DFT results

According to GGA-PBEsol, orthorhombic Ta₃Hf₄VSi₈ in Pmm2, #25 (remark: doubtful: it includes the strain energy of another functional's geometry) has a heat of formation of -0.4 eV/atom.